Simulation summary

a Si vacancy near the interface of SiO2 on the polar faces of 4H-SiC, 3.2 Å into the 4H-SiC from interface 1, the Si face, (0001), of 4H-SiC against SiO2
functional: TASK
remark: one site in one model; the same calculation in HSE06 missed its lab check
trap energy ET − EV for the -1/-2 transition, with EV of 4H-SiC: 1.68 eV
trap energy ET − EV for the -2/-3 transition, with EV of 4H-SiC: 2.40 eV
trap energy ET − EV for the -3/-4 transition, with EV of 4H-SiC: 2.94 eV